DFT results

bare 2×2 adatom–rest-atom reconstructed (111) face of Si, C atom (bonded to 3 H and C) of intact adsorbed EtSH, surface coverage 0.65 nm⁻²; r2SCAN ΔSCF on r2SCAN+rVV10 geometries (remark: its lab check passed, but had no case like this; the real surface's full reconstruction is left out; at best metastable, as a reacted form is lower); core-level C 1s binding energy (from the vacuum level of the adsorbate-free surface, calibrated to one measured line): 290.52 eV